Computed values

gallium nitride, point defect Ir_{i}, charge +2, spin 1/2, about Cs symmetry, nucleus: Ga with 3 N at 1.86 to 2.08 Å and 1 Ir at 2.33 Å, 2.33 Å from the atom with the most spin, mean of 2 alike by DD-PBE0 on HSE06 geometries (remark: this charge is never the stable one; the isotropic part lacks core polarization) -> ⁶⁹Ga isotropic hyperfine coupling -13.7 MHz, ⁶⁹Ga anisotropic hyperfine parameter b (A∥ = a + 2b) 1.97 MHz